At the r2SCAN level, CdPb2SSe2 (space group #107) shows a volume of 26.6 Å³ per atom. According to PBEsol, RuNi (space group P3m1) has a volume of 12.1 Å³ per atom. At the PBEsol level, Y5PtTe4 (space group I4/mmm) shows a volume of 27.2 Å³ per atom. At the PET-MAD-S 1.6 (machine-learned potential) level, AgCuIn2Te2S2 (space group Fmm2) shows a volume of 27.1 Å³ per atom. According to PBEsol, In5PS3Sb2 (space group #25) has a volume of 30.9 Å³ per atom. At the PBEsol level, AsCu2SbSr (space group #129) shows a volume of 19.9 Å³ per atom. According to MACE-MPA-0+D3(BJ) (machine-learned potential), MgTiIrGa (space group F-43m) has a volume of 14.6 Å³ per atom. At the LDA level, ZnTiO3 (space group P-1) shows a volume of 13.6 Å³ per atom.